formula & space group & theory & elastic Debye temperature [K] \\
\hline
hexagonal intermetallic BaCu$_2$ & P6/mmm & HSE06 & 200.2 \\
HfPtSi & Imm2 & MACE-MPA-0 (machine-learned potential) & 291.4 \\
orthorhombic Cd$_2$AlAsN$_4$ & Pmn2$_1$ & PBEsol & 467.6 \\
NbRu2Pt & P4/mmm & HSE06 & 499.2 \\
trigonal strontium magnesium copper arsenide Sr$_3$Mg$_2$Cu$_2$As$_4$ & P$\bar{3}$m1 & PBEsol & 339.0 \\
rhombohedral vanadium aluminum oxide VAlO$_2$ & R$\bar{3}$m & PBEsol & 695.4 \\
orthorhombic GaInAsSb & Pmm2 & r2SCAN & 254.6 \\
monoclinic Lu$_{10}$PN & P2/m & r2SCAN & 196.2 \\
IrSiGe & Pmn21 & HSE06 & 393.1 \\
rhombohedral HgGeF$_6$ & R$\bar{3}$ & PBEsol+D3 & 231.9 \\
rhombohedral SrBaSe₂O₆ & #148 & HSE06 & 265.2 \\
monoclinic intermetallic Bi$_8$PdRh$_3$ & C2/m & PBEsol & 168.7 \\